Compound & System & Method & Remark & Result \\
\hline
second transition state in the aqueous cleavage of the Ge-O bond of Ge(OH)3-OSiH3 (a cluster model of SiGe's oxide) by acid hydrolysis with H3O⁺ & no further explicit waters, etchant at 1 mol/L, associative path; at this point: Ge-O breaks & B3LYP-D4/C-PCM & the vibrations don't confirm a saddle & Ge–O(leaving group) distance 3.248 angstrom; magnitude of the unstable-mode frequency 25 cm⁻¹ \\
the first transition state in the aqueous cleavage of the Ge-O bond of Ge(OH)3-OSiH3 (a cluster model of SiGe's oxide) by acid hydrolysis with H3O⁺ & 1 further explicit water, etchant at 1 mol/L, associative path; at this point: Ge-O forms and H transfer & B3LYP-D4/C-PCM & - & Ge–O(leaving group) distance 1.789 angstrom; magnitude of the unstable-mode frequency 43 cm⁻¹; length of the forming Ge–O bond 2.437 angstrom; bond angle between the attacking and departing groups 174 deg \\